Simulation summary

Q: What does PBE0-D3(BJ) give for gaseous MoF?
A: The dipole moment is 3.45 D, the energy of the highest-lying occupied molecular orbital is -5.86 eV, the computed energy difference between the LUMO and the HOMO is 3.68 eV, the ZPVE is 3.7 kJ/mol, the standard absolute molar entropy, 298 K is 247 J/(mol K) and the harmonic ν̃ of the most intense IR band is 623 cm⁻¹.

Q: What does scalar-relativistic r²SCAN give for the B–Rb pair (neutral atoms, isolated) (lowest electronic state found, positive if the Rb end is positive)?
A: The net electric dipole at a pair distance of 1.5 Å is 6.95 D, the net electric dipole at a pair distance of 1.6 Å is 6.99 D, the net electric dipole at a pair distance of 1.8 Å is 7.02 D, the net electric dipole at a pair distance of 2 Å is 7.18 D, the net electric dipole at a pair distance of 2.2 Å is 7.57 D and the net electric dipole at a pair distance of 2.4 Å is 8.17 D.

Task: estimate the ωB97M-V without VV10//ωB97X-D3(BJ) result for gaseous AlMe2(GeH3) (name: (germyl)dimethylaluminium).
Answer: dipole moment 1.63 D

Task: estimate the rev-vdW-DF2 result for gaseous Ga(C8H20N3)H2 (C8H20N3 has SMILES CN(C)CC[N-]CCN(C)C) (from the crystal with space group Pbcn, 4 formula units per primitive cell).
Answer: dipole moment 0.43 D and ⟨Ga–N⟩ 2.178 angstrom

Q: What does ωB97M-V without VV10//ωB97X-D3(BJ) give for gaseous [CuF]2 (name: copper monofluoride dimer)?
A: The dipole moment is 6.79 D.

Q: What does ωB97M-V without VV10//ωB97X-D3(BJ) give for gaseous In(dmae) (name: (2-dimethylaminoethoxo)indium)?
A: The dipole moment is 4.09 D.

Task: estimate the PBE0-D3(BJ) result for gaseous [InCl2(NEt2)]2.
Answer: dipole moment 0.38 D, energy of the highest-lying occupied molecular orbital -7.86 eV, computed energy difference between the LUMO and the HOMO 6.13 eV, ZPVE 749.2 kJ/mol, standard absolute molar entropy, 298 K 687 J/(mol K) and harmonic ν̃ of the most intense IR band 372 cm⁻¹

Task: estimate the ωB97X-D3(BJ) result for gaseous OsO3(NH2)(OH).
Answer: dipole moment 2.16 D

Q: What does ωB97M-V without VV10//ωB97X-D3(BJ) give for gaseous GeCl2(OMe) (name: dichloro(methoxo)germanium)?
A: The dipole moment is 2.35 D.

Task: estimate the rev-vdW-DF2 result for gaseous Ba(C9H23N3)(C2H12B2N)2 (C9H23N3 has SMILES CN(C)CCN(C)CCN(C)C, C2H12B2N has SMILES [BH3-][N+]([BH3-])(C)C) (from the crystal with space group P21/c, 4 formula units per primitive cell).
Answer: dipole moment 7.24 D, ⟨Ba–N⟩ 2.970 angstrom and ⟨Ba–B⟩ 3.145 angstrom

Task: estimate the PBE0-D3(BJ) result for gaseous SiPhCl3.
Answer: dipole moment 2.72 D, energy of the highest-lying occupied molecular orbital -7.82 eV, computed energy difference between the LUMO and the HOMO 6.51 eV, ZPVE 254.9 kJ/mol, standard absolute molar entropy, 298 K 428 J/(mol K) and harmonic ν̃ of the most intense IR band 600 cm⁻¹

Q: What does PBE0-D3(BJ) give for gaseous GeF4(NHMe2)?
A: The dipole moment is 6.90 D, the energy of the highest-lying occupied molecular orbital is -9.59 eV, the computed energy difference between the LUMO and the HOMO is 8.72 eV, the ZPVE is 280.1 kJ/mol, the standard absolute molar entropy, 298 K is 413 J/(mol K) and the harmonic ν̃ of the most intense IR band is 715 cm⁻¹.

Q: What does PBE0-D3(BJ) give for gaseous GeH2(NCMe) (NCMe: acetonitrile)?
A: The dipole moment is 6.94 D, the energy of the highest-lying occupied molecular orbital is -5.52 eV, the computed energy difference between the LUMO and the HOMO is 4.79 eV, the ZPVE is 157.9 kJ/mol, the standard absolute molar entropy, 298 K is 349 J/(mol K) and the harmonic ν̃ of the most intense IR band is 1897 cm⁻¹.

Q: What does PBE0-D3(BJ) give for gaseous Si(OMe)3(StBu)?
A: The dipole moment is 0.85 D, the energy of the highest-lying occupied molecular orbital is -6.87 eV, the computed energy difference between the LUMO and the HOMO is 6.68 eV, the ZPVE is 665.1 kJ/mol, the standard absolute molar entropy, 298 K is 562 J/(mol K) and the harmonic ν̃ of the most intense IR band is 1137 cm⁻¹.

Task: estimate the scalar-relativistic r²SCAN result for an isolated pair of neutral P and Os atoms (lowest electronic state found, positive if the Os end is positive).
Answer: net electric dipole at a pair distance of 0.25 Å -2.42 D, net electric dipole at a pair distance of 0.3 Å -3.69 D, net electric dipole at a pair distance of 0.35 Å -3.93 D, net electric dipole at a pair distance of 0.4 Å -3.02 D, net electric dipole at a pair distance of 0.45 Å -2.31 D and net electric dipole at a pair distance of 0.5 Å -1.94 D

Q: What does ωB97M-V without VV10//ωB97X-D3(BJ) give for gaseous B(tBu)Cl2 (name: (tert-butyl)dichloroborane)?
A: The dipole moment is 1.43 D.